Simulation summary

HSE06 ΔSCF on r²SCAN+rVV10 geometries run on gaseous dimanganese decacarbonyl (Mn2(CO)10), Mn atom (bonded to 5 C and Mn; one of 2 alike), in the isolated-molecule limit (remark: its lab check passed, but lacked some of these elements; less sure for a transition metal in a compound) finished: core-level Mn 2p3/2 binding-energy shift (relative to Mn bonded to 8 C in gaseous Mn(MeCp)(CO)3) = 0.71 eV